Simulation summary

formula & case & theory & remark & result \\
\hline
gaseous GeH2(SMe2) & name: (dimethyl sulfide)dihydridogermanium & G0W0@ωB97X-D3(BJ)//ωB97X-D3(BJ) & not checked against measurements & binding energy of occupied level 10, counted from the highest, with levels of like energy grouped 20.7 eV; binding energy of occupied level 11, counted from the highest, with levels of like energy grouped 23.7 eV; binding energy of occupied level 12, counted from the highest, with levels of like energy grouped 26.1 eV \\
gaseous AsEt3 & name: triethylarsine & G0W0@ωB97X-D3(BJ)//ωB97X-D3(BJ) & not checked against measurements & binding energy of occupied level 10, counted from the highest, with levels of like energy grouped 20.1 eV; binding energy of occupied level 11, counted from the highest, with levels of like energy grouped 21.1 eV; binding energy of occupied level 12, counted from the highest, with levels of like energy grouped 24.0 eV; binding energy of occupied level 13, counted from the highest, with levels of like energy grouped 24.6 eV \\